formula & system & method & remark & ionization potential [eV] \\
\hline
BiSb₅Se₃Te₆ & ultrathin sheet, uniaxial strain of +1.5% parallel to the shortest primitive vector, no Poisson relaxation & revPBE+D3(BJ) & - & 4.98 \\
gallium(II) sulfide (GaS) & ultrathin sheet, strained +3% along both in-plane axes & GGA-PBEsol & - & 6.06 \\
BiSb3Se6 & sheet, +2.25% biaxial strain in its plane & WC & - & 5.77 \\
W₂SeTe₃ & ultrathin sheet, ε_yy = +3%, other strain components zero, y in-plane and ⊥ shortest lattice vector & HSE06@PBE & doubtful & 4.82 \\
ScSb₃Se₂Te₄ & ultrathin sheet, uniaxial strain of +1.2% in the sheet plane, transverse to the shortest primitive vector & GGA-PBE & doubtful & 4.87 \\
CdPb₅O₆ & ultrathin sheet, ε_yy = +1%, other strain components zero, y in-plane and ⊥ shortest lattice vector & PW91 & - & 4.59 \\
Bi3SbTe6 & sheet, +2% uniaxial strain along a shortest lattice vector, other dimensions held & rev-vdW-DF2 & doubtful & 5.46 \\
WMoSe4 & sheet, +1.5% uniaxial strain in its plane, at right angles to a shortest lattice vector, other dimensions held & HSE06@PBE & - & 5.36 \\
In₃GaTe₄ & ultrathin sheet, strained +1.5% along both in-plane axes & LDA & - & 5.56 \\
HgAu₂SiS₄ & ultrathin sheet & GGA-PBEsol & - & 5.34 \\
Bi₂InSbTe₆ & ultrathin sheet & HSE & doubtful & 5.48 \\
Ga₄Se₃S & ultrathin sheet & GGA-PBE & doubtful & 5.92 \\
Y2OSe2 & sheet & GGA-PBE & - & 4.67 \\
In₂GaSb₃Se₉ & ultrathin sheet & HSE06@PBE & doubtful & 5.55 \\
Sn₂SSe & ultrathin sheet, uniaxial strain of +0.8% in the sheet plane, transverse to the shortest primitive vector & LAK & - & 4.46 \\
lead(II) bromide (PbBr₂) & ultrathin sheet & r2SCAN+rVV10 & - & 7.28 \\